Calculated properties

| Compound | Space group | System | Theory | Remark | Result |
|---|---|---|---|---|---|
| (11-20) FePt surface | R-3m | film thickness 6.7 Å | DFT (PBEsol) | - | mean nearest-neighbour (NN) spacing 2.560 Å; separation of the film's two opposite outermost atomic planes 5.260 Å; smallest interatomic separation 2.489 Å |
| TlGaSSe | P3m1 | - | SevenNet-0+D3(BJ) (machine-learned potential) | - | compression modulus 37 GPa |
| SnPbSeTe | P4/nmm | neutral lead antisite on the tellurium site (Pb_{Te}), cell size N_atoms = 32 | rev-vdW-DF2 | - | mean outward displacement of first-shell atoms from the defect site -0.032 Å; maximum displacement of a host atom from its unrelaxed position 0.094 Å |
| HfTiSi4 | P2_1/m | - | PET-MAD-S 1.6 (machine-learned potential) | - | V/N 15.2 Å^3/atom |
| InGa2Se3 | Cm | - | r²SCAN+D3(BJ) | - | avg. interlayer spacing 8.198 Å |
| InGaSeTe | R3m | two-dimensional (2D) nanosheet, 2-layer slab | SCAN | doubtful | VBM depth below vacuum 5.41 eV |
| In2SeS | Cm | two-dimensional (2D) nanosheet, 1 monolayer | PBE+D3(BJ) | doubtful | harmonic mean of the directional hole effective masses 3.810 m_e |
| SrCa | P4/mmm | (110) surface, 17.3 Å film | PET-OMAD-S+D3(BJ) (machine-learned potential) | - | specific surface energy 0.51 J/m2 |
| In2AlGaO6 | R3 | - | MACE-MPA-0 (machine-learned potential) | - | compression modulus 180 GPa |
| ZnCl2 | R-3m | two-dimensional (2D) nanosheet, 4-layer slab | RPBE+D3+U | - | EA 2.95 eV |
| Na6SbBi | P-6m2 | - | DFT (PBEsol) | - | E_f -0.40 eV atom⁻¹ |
| (111) diamond cubic Si surface | - | 6.3-Å-thick slab passivated with hydrogen | HSE06@PBE | - | EA 3.23 eV |
| (10-10) CoCuSn2 surface | P-3m1 | film thickness 10.3 Å | DFT (PBEsol) | - | work function φ 4.31 eV |
| FeAlO3 | R32 | - | HSE06 hybrid DFT | - | computed widest gap in the density of states around EF 3.960 eV; computed E_LUMO − E_HOMO 3.960 eV; maximum local spin moment 3.932 Bohr magnetons |
| anhydrite II (CaSO4) | - | neutral calcium monovacancy (V_{Ca}), cell size N_atoms = 48 | r²SCAN+rVV10 | - | total magnetization of the cell 2 Bohr magnetons; maximum local spin moment 0.130 Bohr magnetons |
| rock-salt HfN | - | phosphorus substitutional on nitrogen (P_{N}), 1 out of 16 | DFT (PBEsol) | - | DOS within ~0.4 eV of EF 0.303 states/eV per atom |